Computed values

* rhombohedral LaNb6Sn5 (R-3m): r2SCAN meta-GGA N_5d(EF) of La in states/(eV·La atom) 0.19, N_4f(EF) of La in states/(eV·La atom) 0.065, N_4d(EF) of Nb in states/(eV·Nb atom) 0.66, N_5s(EF) of Sn in states/(eV·Sn atom) 0.012, N_5p(EF) of Sn in states/(eV·Sn atom) 0.14
* tetragonal CaGaBi2 (P4/nmm): r2SCAN+rVV10 N_3d(EF) of Ca in states/(eV·Ca atom) 0.20, N_4s(EF) of Ga in states/(eV·Ga atom) 0.16, N_4p(EF) of Ga in states/(eV·Ga atom) 0.23, N_6s(EF) of Bi in states/(eV·Bi atom) 0.032, N_6p(EF) of Bi in states/(eV·Bi atom) 0.32
* rhombohedral Y2Rh3Al (R-3m): r2SCAN meta-GGA N_4d(EF) of Y in states/(eV·Y atom) 0.34, N_4d(EF) of Rh in states/(eV·Rh atom) 0.30, N_3p(EF) of Al in states/(eV·Al atom) 0.34
* hexagonal SrMg3Ir2 (P6/mmm): r2SCAN meta-GGA N_4d(EF) of Sr in states/(eV·Sr atom) 0.36, N_5d(EF) of Ir in states/(eV·Ir atom) 0.57
* tetragonal UAu2Si2 (P4/nmm): r2SCAN meta-GGA N_6d(EF) of U in states/(eV·U atom) 0.44, N_5f(EF) of U in states/(eV·U atom) 0.79, N_5d(EF) of Au in states/(eV·Au atom) 0.098, N_3p(EF) of Si in states/(eV·Si atom) 0.24
* tetragonal Sr2CuMnO3S (P4/nmm): r2SCAN meta-GGA N_4d(EF) of Sr in states/(eV·Sr atom) 0.009, N_3d(EF) of Cu in states/(eV·Cu atom) 0.13, N_3d(EF) of Mn in states/(eV·Mn atom) 0.39, N_2p(EF) of O in states/(eV·O atom) 0.12, N_3p(EF) of S in states/(eV·S atom) 0.14
* triclinic C22H12Br4FeO2S16 (P1): r2SCAN+rVV10 N_3d(EF) of Fe in states/(eV·Fe atom) 2.96, N_1s(EF) of H in states/(eV·H atom) 0.001, N_2p(EF) of C in states/(eV·C atom) 0.048, N_2p(EF) of O in states/(eV·O atom) 0.008, N_3p(EF) of S in states/(eV·S atom) 0.12, N_4p(EF) of Br in states/(eV·Br atom) 0.13
* monoclinic BiSbAs (C2/m): r2SCAN+rVV10 N_6s(EF) of Bi in states/(eV·Bi atom) 0.012, N_6p(EF) of Bi in states/(eV·Bi atom) 0.12, N_5s(EF) of Sb in states/(eV·Sb atom) 0.021, N_5p(EF) of Sb in states/(eV·Sb atom) 0.082, N_4s(EF) of As in states/(eV·As atom) 0.025, N_4p(EF) of As in states/(eV·As atom) 0.066
* orthorhombic NbPtTe5 (Cmcm): r2SCAN+rVV10 N_5d(EF) of Pt in states/(eV·Pt atom) 0.10, N_4d(EF) of Nb in states/(eV·Nb atom) 0.19, N_5s(EF) of Te in states/(eV·Te atom) 0.008, N_5p(EF) of Te in states/(eV·Te atom) 0.22
* tetragonal VCr2PtN (P4/mmm): r2SCAN meta-GGA N_3d(EF) of V in states/(eV·V atom) 1.28, N_3d(EF) of Cr in states/(eV·Cr atom) 0.50, N_5d(EF) of Pt in states/(eV·Pt atom) 0.22, N_2p(EF) of N in states/(eV·N atom) 0.13
* orthorhombic SrCu4Ge2 (Cmmm): r2SCAN meta-GGA N_4d(EF) of Sr in states/(eV·Sr atom) 0.36, N_3d(EF) of Cu in states/(eV·Cu atom) 0.11, N_4s(EF) of Ge in states/(eV·Ge atom) 0.047, N_4p(EF) of Ge in states/(eV·Ge atom) 0.43
* orthorhombic Ba2InTeSe5 (Cmc21): r2SCAN+rVV10 N_5d(EF) of Ba in states/(eV·Ba atom) 0.021, N_5s(EF) of In in states/(eV·In atom) 0.002, N_5p(EF) of In in states/(eV·In atom) 0.005, N_5s(EF) of Te in states/(eV·Te atom) 0.004, N_5p(EF) of Te in states/(eV·Te atom) 0.26, N_4p(EF) of Se in states/(eV·Se atom) 0.046
* orthorhombic Hf2TiNi2 (Immm): r2SCAN meta-GGA N_5d(EF) of Hf in states/(eV·Hf atom) 1.12, N_3d(EF) of Ti in states/(eV·Ti atom) 0.96, N_3d(EF) of Ni in states/(eV·Ni atom) 0.39
* monoclinic Zr3Be2B4 (C2/m): r2SCAN meta-GGA N_4d(EF) of Zr in states/(eV·Zr atom) 0.56, N_2p(EF) of B in states/(eV·B atom) 0.11
* monoclinic La5Te6 (C2/m): r2SCAN+rVV10 N_5d(EF) of La in states/(eV·La atom) 0.88, N_4f(EF) of La in states/(eV·La atom) 0.15, N_5s(EF) of Te in states/(eV·Te atom) 0.002, N_5p(EF) of Te in states/(eV·Te atom) 0.072
* tetragonal Ca5GaAl2 (I4/mcm): r2SCAN meta-GGA N_3d(EF) of Ca in states/(eV·Ca atom) 0.39, N_4s(EF) of Ga in states/(eV·Ga atom) 0.010, N_4p(EF) of Ga in states/(eV·Ga atom) 0.65, N_3p(EF) of Al in states/(eV·Al atom) 0.96
* orthorhombic BaCa5Zn6 (Cmmm): r2SCAN meta-GGA N_5d(EF) of Ba in states/(eV·Ba atom) 1.08, N_3d(EF) of Ca in states/(eV·Ca atom) 0.66, N_3d(EF) of Zn in states/(eV·Zn atom) 0.005
* orthorhombic VRh2Ir (Ama2): r2SCAN meta-GGA N_3d(EF) of V in states/(eV·V atom) 0.40, N_4d(EF) of Rh in states/(eV·Rh atom) 0.47, N_5d(EF) of Ir in states/(eV·Ir atom) 0.38
* tetragonal CaMg8Ag4 (I4/mmm): r2SCAN meta-GGA N_3d(EF) of Ca in states/(eV·Ca atom) 0.94, N_4d(EF) of Ag in states/(eV·Ag atom) 0.037
* V6FeIn (Pm-3): r2SCAN meta-GGA N_3d(EF) of V in states/(eV·V atom) 0.72, N_3d(EF) of Fe in states/(eV·Fe atom) 0.48, N_5s(EF) of In in states/(eV·In atom) 0.012, N_5p(EF) of In in states/(eV·In atom) 0.083
* rhombohedral La2CS (R-3m): r2SCAN meta-GGA N_5d(EF) of La in states/(eV·La atom) 0.045, N_4f(EF) of La in states/(eV·La atom) 0.003, N_2p(EF) of C in states/(eV·C atom) 0.16, N_3p(EF) of S in states/(eV·S atom) 0.016
* Hf2VPd (P4/mmm): r2SCAN meta-GGA N_5d(EF) of Hf in states/(eV·Hf atom) 0.84, N_3d(EF) of V in states/(eV·V atom) 0.86, N_4d(EF) of Pd in states/(eV·Pd atom) 0.25
* Ca2FeO4 (Pbam): r2SCAN+U N_3d(EF) of Ca in states/(eV·Ca atom) 0.001, N_3d(EF) of Fe in states/(eV·Fe atom) 0.032, N_2p(EF) of O in states/(eV·O atom) 0.041
* TaV2Pt (Ama2): r2SCAN meta-GGA N_5d(EF) of Ta in states/(eV·Ta atom) 0.49, N_3d(EF) of V in states/(eV·V atom) 1.15, N_5d(EF) of Pt in states/(eV·Pt atom) 0.30